compound & space group & case & functional & remark & result \\
\hline
trigonal Ta₂Mo₂Se₅Te₃ & P3m1 & Taᵢ[0], pure-element reservoirs, 36-atom supercell & r2SCAN & doubtful: it includes the strain energy of another functional's geometry & ΔEf 1.83 eV \\
tetragonal TiIr₄Zn₂Ga intermetallic & P4/mmm & - & SOGGA & - & density of states within about 0.4 eV of the Fermi energy 0.204 states/eV per atom \\
cubic CaCu₇O₁₂ (calcium copper oxide) & Im3̄ & Cᵢ[0], pure-element reservoirs, 40-atom supercell & SOGGA & doubtful: it includes the strain energy of another functional's geometry & ΔEf -1.05 eV \\
trigonal CsMnBiCl₆ (cesium manganese bismuth chloride) & P312 & Clᵢ[0], 27 atoms/cell & TASK & - & calculated maximum gap around the Fermi energy 2.618 eV; calculated energy of the lowest unoccupied state relative to the highest occupied state 0.314 eV \\